Calculated properties

a slab model of the tetragonal Hf0.5Zr0.5O2 (101) surface (P42/nmc, free-standing, 5 cation layers) (orientation given in the axes of a 3.6 × 3.6 × 5.2 Å cell, Hf planes alternating with Zr planes, 6 H2O per surface, in-plane cell area 45 Å²) was studied in r²SCAN on r²SCAN+rVV10 geometries (remark: not checked against measurements), where its total energy referenced to the bulk monoclinic (P21/c) crystal and isolated H2O molecules at T = 0 K equals -116.7 meV per cation and its bulk energy difference ΔE, parent phase minus monoclinic (P21/c) phase equals 114.1 meV per cation.
Within PBEsol, Ca2Pd3Ge (R-3m, #166) (at the r2SCAN equilibrium geometry) is found to have an average Fermi velocity of 6.92 ×10⁵ m/s.
Within PBE0-D3(BJ)//ωB97X-D3(BJ), the gas-phase dissociative electron attachment e⁻ + ZnEt(CF3) → ZnEt + CF3⁻ (remark: not checked against measurements) is found to have a thermodynamic threshold energy at 0 K of 1.47 eV.
Within r²SCAN+rVV10, a pseudomorphic Hf film on the bare MgO(100) surface (3 ML thick) is found to have an electron work function of 4.28 eV, a min. distance, first deposited layer to substrate oxygen atoms of 2.38 Å, an unsigned Hirshfeld spin moment per atom in the outermost layer of 0.49 Bohr magnetons and a first moment of the top layer's d-projected DOS relative to EF of 1.72 eV.
the reaction in which HF2⁻ cleaves the Si–O bond of the borosilicate glass model fragment Si(OH)3-OB(OH)2 in an aqueous medium (explicit solvation by 3 further H2O, 1 mol dm⁻³ etchant, by an associative mechanism) was studied in ωB97M-V/C-PCM//B3LYP-D4 (remark: this method missed its lab check), where its reactant-complex free energy at 25 °C, referenced to the free reactants equals 1.3 kJ mol⁻¹, its Gibbs free energy of the first transition state (Si-F bond formation) relative to the separated reactants at 25 °C equals 23.4 kJ mol⁻¹, its Gibbs free energy at 25 °C of adduct intermediate Int1 referenced to the infinitely separated reactants equals 18.9 kJ mol⁻¹, its ΔG of TS2 vs. separated reactants (H transfer, 25 °C) equals 34.6 kJ mol⁻¹, its ΔG(separated reactants → adduct Int2) at 25 °C equals 30.4 kJ mol⁻¹ and its Gibbs energy ΔG of the Si–O bond-breaking transition state TS3 at 25 °C referenced to infinitely separated reactants equals 33.0 kJ mol⁻¹.
Within r2SCAN, Al-Mo divacancy in Al8Mo3 (C2/m, #12) (cell_angle_beta 101) (remark: this method missed its lab check on diffusion in compounds; a lower path may exist; uses lower magnetic states in which it wasn't relaxed) is found to have a migration barrier along b of 3.26 eV, an E_f + Em for diffusion along [010], stoichiometric crystal at 300 °C of 6.39 eV, a migration barrier along the b axis relative to the lowest metastable state on the path of 2.81 eV, a c-axis migration barrier of 3.78 eV, a c-axis diffusion activation energy Q, E_f + Em, stoichiometric composition at 300 °C of 6.91 eV and an activation energy for c-axis migration, measured from the lowest-lying metastable configuration on the path of 3.42 eV.
Within optB88-vdW//rev-vdW-DF2, the surface reaction Ta(NH3)I4(ads) → Ta(NH2)(HI)I3(ads) on N-terminated ε-TaN(10-11) (remark: this method puts whole depositions too far uphill) is found to have a ΔE_rxn (species adsorbed separately) of 1.15 eV.
Within PBE0-D4//rev-vdW-DF2, solid C3H12BN (SMILES [BH3-][N+](C)(C)C) (molecular crystal, space group R3m, 1 formula unit per primitive cell) (remark: the same calculation in rev-vdW-DF2 missed its lab check on differences between like compounds) is found to have a sublimation energy excluding zero-point and thermal contributions of 65.4 kJ mol⁻¹, a molar enthalpy of sublimation at T = 298 K of 59.8 kJ mol⁻¹ and a D4 dispersion contribution to the static sublimation energy of 42.8 kJ mol⁻¹.
An O atom (bonded to 1 Ga and 3 Zn; 3.51 Å from the defect) at interstitial H (charge -1; as a hydroxyl; nearest metals Zn at 2.4 Å, Zn at 2.4 Å, Zn at 2.6 Å, Ga at 2.7 Å and Ga at 2.8 Å) in non-crystalline In–Ga–Zn oxide with [In]:[Ga]:[Zn] = 1:3:6 was studied in HSE06 on r²SCAN geometries (remark: such values missed their lab check; a learned potential made the glass; metals trap two of the electrons, and in HSE06 such forms are almost never as stable as charge +1; includes a lasting rearrangement of the glass), where its nuclear quadrupole coupling constant C_Q of ¹⁷O equals 2.81 MHz.
Within r²SCAN-D4//ωB97X-D3(BJ), the gas-phase dissociative electron attachment e⁻ + 1,4-C6H4(NH2)2 → C6H7N2⁻ (SMILES [NH]c1ccc(N)cc1) + H (parent molecule: 1,4-diaminobenzene) (remark: not checked against measurements) is found to have a thermodynamic threshold energy at 0 K of 2.42 eV.
Within RPBE//rev-vdW-DF2, the reaction C2H6* → 2 CH3* on Si-terminated TiSi(210) (axes b < c < a) is found to have an apparent activation barrier, referenced to the gas-phase reactant of 2.97 eV.
an antiparallel bilayer of HfS2 in AbC AcB stacking (sites lettered from the bottom, anions in capitals, doped by two symmetric gates, carriers at 300 K, atoms held fixed, steps are vacuum above minus below, each extrapolated to the plane midway between the outermost atoms) was studied in rev-vdW-DF2 (remark: the same calculation in r2SCAN+rVV10 missed its lab check), where its potential jump when doped with 3×10¹³ h⁺/cm² equals 21.1 mV, its potential jump when doped with 1×10¹³ h⁺/cm² equals 27.6 mV, its potential jump when doped with 0.3×10¹³ h⁺/cm² equals 37.3 mV, its ΔV (undoped) equals 47.2 mV, its out-of-plane potential step at electron sheet concentration ns = 0.3×10¹³ cm⁻² equals 33.1 mV and its out-of-plane potential step at electron sheet concentration ns = 1×10¹³ cm⁻² equals 19.5 mV.